First-principles data

monoclinic IGZO [P2/m], Ag_Ga, Ga and Zn ordered in rows, charge -2, atom: Zn with 5 O at 1.98 to 2.06 Å, 3.1 Å from the defect | HSE06 ΔSCF on r²SCAN geometries (remark: such values missed their lab check, which had only other elements) | binding-energy shift of the Zn 2p photoemission peak from its position in the defect-free material: -1.04 eV